Computed values

- bare (0001)-oriented cobalt surface, surface Co atom (bonded to 9 Co, and to Si of the adsorbate; level with the adsorbate-free surface's top heavy atom) beside reacted SiMe3(NHSiMe3) (split into C5H16NSi2 (on Co) and CH3 (on Co)), adsorbate coverage of 0.68 per nm²: RPBE ΔSCF on r2SCAN+rVV10 geometries (remark: its lab check passed, but had no case like this; its calibration, in a metal, may not carry over; other products may be lower; about the mean of a spin-split line) core-level Co 2p3/2 binding energy (from the Fermi level, calibrated to one measured line) 778.26 eV
- adsorbate-free CoSi2(111) cut to expose an intact Si-Co-Si sandwich layer, surface Co atom (bonded to 7 Si, and to Hf of the adsorbate; 0.6 Å below the adsorbate-free surface's top heavy atom; one of 3 alike) beside intact adsorbed HfCp(NMe2)3, adsorbate coverage of 0.91 per nm²: RPBE ΔSCF on r2SCAN+rVV10 geometries (remark: its lab check passed, but had no case like this; partly dissociated, with a bond stretched by over 18%; its calibration, in a metal, may not carry over) core-level Co 2p3/2 binding energy (from the Fermi level, calibrated to one measured line) 778.46 eV
- bare (111)-oriented copper surface, Co atom (in C5H5Co; bonded to 5 C, and to 3 Cu of the surface) of the adsorbed product of the step Co(C5H5)(CO)* → Co(C5H5)* + CO* (earlier: CoCp(CO)2 dissociates at its bond to CO), adsorbate coverage of 1.14 per nm²: PBEsol ΔSCF on r2SCAN+rVV10 geometries (remark: its lab check passed, but had no case like this; may be in another magnetic state; its calibration, in a metal, may not carry over; the product may have lower forms; less sure for a transition metal in a compound) core-level Co 2p3/2 binding energy (from the Fermi level, calibrated to one measured line) 777.78 eV